[LDA] Cs4AuHCl2 in P2/m, no. 10, S replacing Cl (S_Cl) (site 1 of 2), 1 in 8: net spin moment of the cell = 1 μB, largest spin moment on one atom = 0.602 μB
[r²SCAN+rVV10] CuZn2Al in Pmmn, (100) surface, 8.6 Å film: surface energy = 0.81 J/m²
[HSE06] ScMo2Al4 in I4/mmm, no. 139: computed band gap = 0.00 eV
[MS1] MgZrPd2, (110) thin film, about 9 Å thick, with Sn for the outermost Mg: work function = 4.10 eV
[PET-MAD-S 1.6 (machine-learned potential)] Pb4SSe2Te in C2/m: lowest optical phonon at the zone centre (negative if imaginary) = 23.55 cm⁻¹
[PBEsol] AuCu in P-3m1, no. 164, Ag replacing Cu (Ag_Cu), 1 in 18: density of states within about 0.4 eV of the Fermi level = 0.313 states/eV per atom
[HSE06] CoPt5 in P-62m, no. 189, (10-10) face, 16.4 Å film (remark: doubtful: it includes the strain energy of another functional's geometry): surface energy = 1.47 J/m²
[AM05] Au4In3Sb3 in P3m1, no. 156, Cd replacing Au (Cd_Au) (site 3 of 4), 25% Cd: density of states within about 0.4 eV of the Fermi level = 0.425 states/eV per atom
[HSE06] AlB2-type molybdenum diboride, Sb replacing Mo (Sb_Mo), 1 in 18: density of states within about 0.4 eV of the Fermi level = 0.368 states/eV per atom
[HSE06] PtSbSe in P3m1, no. 156, (11-20) face, 15.5 Å film: work function = 5.08 eV
[PBEsol] Zr6CoSn2 in P-62m, no. 189, neutral Zr vacancy (V_Zr) (14-fold site), 27-atom cell: density of states within about 0.4 eV of the Fermi level = 1.035 states/eV per atom
[PBEsol+D3] CdHg2SeO6 in P-1, no. 2, Cl replacing O (Cl_O) (site 1 of 6), 1 in 24 (remark: doubtful: it includes the strain energy of another functional's geometry): substitution energy = 1.04 eV
[r²SCAN] Rb2TiF5 in P4/mmm, no. 123, Br replacing F (Br_F) (2-fold site), 1 in 20: spin polarisation near the Fermi level = 99.68 %, net spin moment of the cell = 4 μB, largest spin moment on one atom = 0.760 μB
[PBEsol] TaMoCuAl8 in Cm, neutral Al vacancy (next to 8 Al, 2 Cu and 2 Ta), 33-atom cell, from the pure elements: formation energy = 1.64 eV
[PET-OMat-S (machine-learned potential)] Ti5Ru6Zn in Immm, no. 71, neutral Zn on the Ru site (Zn_Ru) (next to 6 Ru, 6 Ti and 2 Zn), 24-atom cell, from the pure elements: formation energy = 0.69 eV
[PBEsol] Co4Pt5Ni in P4/mmm, Mn substituting for Co (site 2 of 2), 12.5% Mn: density of states within about 0.4 eV of the Fermi level = 1.208 states/eV per atom, spin polarisation near the Fermi level = -35.66 %, net spin moment of the cell = 20.98 μB, largest spin moment on one atom = 3.348 μB
[r²SCAN+D3(BJ)-ATM+SOC] HfNbPtS6 in P3m1, neutral Li interstitial, 36-atom cell, from the pure elements (remark: doubtful: it includes the strain energy of another functional's geometry): formation energy = -2.04 eV
[MACE-MPA-0+D3(BJ) (machine-learned potential)] BaScCuTe3 in Cmcm, neutral H interstitial, 36-atom cell, from the pure elements: formation energy = 0.71 eV
[HSE06] PbGe3Se6 in Pm, no. 6: computed band gap = 0.00 eV
[HISS] BiAsS3 in Pnma, no. 62, (001) face, 13.0 Å film: electron affinity = 4.35 eV
[SevenNet-l3i5 (machine-learned potential)] Ag2SiSe3 in Cmc21, no. 36 (remark: without LO-TO splitting): highest zone-center phonon = 437 cm⁻¹
[PBE0] MgCd3Te4 in I-42m, Zn substituting for Cd (site 1 of 2), 1 in 12: computed widest gap near the Fermi level = 2.548 eV, computed gap between filled and empty levels = 2.548 eV
[vdW-DF-cx] Zn3AsCl3 in Pm, neutral As-on-Cl antisite (site 3 of 3), 28-atom cell (remark: doubtful: the moment doesn't fit the electron count, so bands are partly filled on this k-mesh): net spin moment of the cell = 1.631 μB, largest spin moment on one atom = 0.907 μB
[r²SCAN] barium chromate (BaCrO4) in Cmcm, no. 63, (001) face, 4.0 Å film: surface energy = 0.29 J/m²